First-principles data

LiAgF5 (I-4) / r2SCAN / VLT (10 nm film) 74 %
Ti2FeRh9 (P4/mmm) / r²SCAN+SOC / magneto-crystalline anisotropy energy density K_MCA -0.31 MJ/m³ / magnetic anisotropy energy (MAE) -0.32 meV per magnetic atom
Na5MnZr2F15 (Cmcm) / r²SCAN+SOC / magneto-crystalline anisotropy energy density K_MCA 0.0059 MJ/m³ / magnetic anisotropy energy (MAE) 0.011 meV per magnetic atom
GdSeF (P4/nmm) / r²SCAN+SOC / magneto-crystalline anisotropy energy density K_MCA 0.75 MJ/m³ / magnetic anisotropy energy (MAE) 0.26 meV per magnetic atom
Sc2HfFe9 (R-3m) / r²SCAN+SOC / orbital moment of Hf for c-axis magnetisation -0.047 μ_B / orbital contribution to the Hf magnetic moment with spins oriented along the a axis -0.054 μ_B
ZrPtSb (Pnma) / r2SCAN / principal EFG component V_zz at the Pt site -9.08 ×10²¹ V/m² / Pt quadrupolar asymmetry parameter η_Q 0.22
Ir (001) coating on K-terminated KMgF3 (001) (cubic perovskite type) / r²SCAN+rVV10 / interface spacing 3.06 angstrom
WCrCoIr (Pmmm) / r²SCAN+SOC / μ_orb of Co (spins ∥ b) 0.058 μ_B / μ_orb of Ir (spins ∥ b) 0.010 μ_B
NiAu3 (I4/mmm) / r²SCAN+SOC / magneto-crystalline anisotropy energy density K_MCA 0.15 MJ/m³ / magnetic anisotropy energy (MAE) 0.058 meV per magnetic atom
ZnMoTeO6 (P21212), iron replacing zinc / r²SCAN+rVV10 with HSE06 band edges / transition level ε(+3/+2) measured from the VBM 0.13 eV / transition level ε(+2/+1) measured from the VBM 0.37 eV
CuNiFe4O8 (C2/m) / r2SCAN / T_C 736 K / magnetic transition temperature from mean-field theory (MFT) 1010 K / paramagnetic Curie temperature θ_p -1070 K / energy width of the spin-wave spectrum 167 meV / spin-wave exchange stiffness D 1630 meV Å² / exchange stiffness constant A_ex 13 pJ/m
amorphous Ti0.8Ga0.2O1.9 on 4H-SiC / r²SCAN with hybrid band edges (remark: a learned potential made the glass; this method failed a lab check: barrier for electrons) / conduction band offset of the insulator with respect to the semiconductor -0.273 eV
AuInSnSe3 (Cmcm) / r²SCAN+rVV10 / principal EFG component V_zz at the Au site -35.9 ×10²¹ V/m² / Au quadrupolar asymmetry parameter η_Q 0.10 / magnitude of e²qQ/h at the Au site 475 MHz / highest ν_NQR(Au) 238 MHz
CaMg2Pt (Cmcm) / r2SCAN / principal EFG component V_zz at the Pt site -7.09 ×10²¹ V/m² / Pt quadrupolar asymmetry parameter η_Q 0.73
NbN/AlN (0001) / r2SCAN / γ_int 0.58 J/m2
LiAlB14 (Imma), at 600 K / r2SCAN / lattice thermal conductivity κ_L 3.4 W/(m·K) / lattice thermal conductivity without isotope scattering 3.6 W/(m·K) / lattice thermal conductivity of a polycrystal with 100 nm grains 3.3 W/(m·K) / phonon thermal diffusivity 0.77 mm²/s / heat-capacity-weighted anharmonic linewidth (% of frequency) 7.2
gold(V) fluoride (C2/c) / r²SCAN+rVV10 / principal EFG component V_zz at the Au site 12.6 ×10²¹ V/m² / Au quadrupolar asymmetry parameter η_Q 0.18 / magnitude of e²qQ/h at the Au site 166 MHz / highest ν_NQR(Au) 83.7 MHz
Ti6IrPd (I4/mmm) / r2SCAN / number of interstitial electrons per formula unit 0.37
MgHgPtO4 (Imma) / r2SCAN / principal EFG component V_zz at the Hg site -28.3 ×10²¹ V/m² / Hg quadrupolar asymmetry parameter η_Q 0.31
I4/mmm Bi2O2Se (103)/Imma MgB7 (010) / r²SCAN+rVV10 with HSE06 band edges (remark: this method missed its lab check) / conduction band offset of the film with respect to the substrate -1.49 eV
Hf3SiO8 (I-42m), manganese replacing hafnium, site 4d at 0 0.5 0.25, in the growth that favours it most / r²SCAN with HSE06 band edges / E_f(q = +3, E_F = E_VBM) -0.39 eV / E_f(q = +2, E_F = E_VBM) -0.39 eV / E_f(q = +1, E_F = E_VBM) 0.15 eV / E_f(q = 0, E_F = E_VBM) 1.00 eV / E_f(q = -1, E_F = E_VBM) 3.34 eV / E_f(q = -2, E_F = E_VBM) 6.65 eV
Sr2CdUO6 (P21/c) / r²SCAN+SOC / 900 K thermoelectric power (TEP) without doping 1131 uV/K
CsAuCmTe3 (Cmcm) / r²SCAN+rVV10 / principal EFG component V_zz at the Au site -8.78 ×10²¹ V/m² / Au quadrupolar asymmetry parameter η_Q 0.59
V6PdAl (Pm-3) / r2SCAN (remark: The state that began with all its spins parallel has moments of quite other sizes, and lies 8.0 meV per spin above this order in r2SCAN, which is far less than in the model. So its spins don't follow the model, and none of these values can be relied on) / paramagnetic Curie temperature θ_p -59 K
SrMgNiH4 (P213), hydrogen vacancy, site 4a at 0.93 0.93 0.93 / DD-RSH-CAM (remark: further charges may be stable) / transition level ε(+1/0) measured from the VBM 1.45 eV / transition level ε(+1/0) measured down from the CBM 1.74 eV
Mn4SnTe8 (R-3m) / r²SCAN+SOC / orbital moment of Sn for c-axis magnetisation -0.009 μ_B / orbital contribution to the Sn magnetic moment with spins oriented along the a axis -0.012 μ_B
MnPd12Ag3 (P4/mmm) / r²SCAN+SOC / magneto-crystalline anisotropy energy density K_MCA -0.041 MJ/m³ / magnetic anisotropy energy (MAE) -0.063 meV per magnetic atom
Mg3FeRh4 (Pmmm) / r²SCAN+SOC / magneto-crystalline anisotropy energy density K_MCA 0.046 MJ/m³ / magnetic anisotropy energy (MAE) 0.033 meV per magnetic atom
clinopyroxene NaGe2VO6 / r²SCAN+SOC / orbital magnetic moment of vanadium with spins along [1 0 −0.89] -0.039 μ_B
Sr2FeRuO6 (Fm-3m) / r2SCAN / paramagnetic Curie temperature θ_p -386 K
Sc2Mg3Zr (P4/mmm) / r2SCAN / paramagnetic Curie temperature θ_p -0.095 K
Fd-3m NdMg2 (100)/Fm-3m PbSe (100) junction / r²SCAN+rVV10 (remark: this method failed a lab check: work of separation) / ideal work of separation (W_sep) 1.78 J/m2